Compound	Case	Theory	Remark	TS energy vs. isolated neutral passivated site + H2O(g) [eV]	E_final − [E(isolated neutral passivated site) + E(H2O, gas)] [eV]
SiO2 on Si0.75Ge0.25(001) strained to Si	Si dangling bond (backed by two Si and one Ge, a centre of the Pb family) near the interface, 0.9 Å into the Si0.75Ge0.25 from interface 1, total charge 0, reaction: Si-F + H2O → Si-OH + HF	r²SCAN+rVV10	one path at one site in one model; not checked against measurements	0.64	-0.29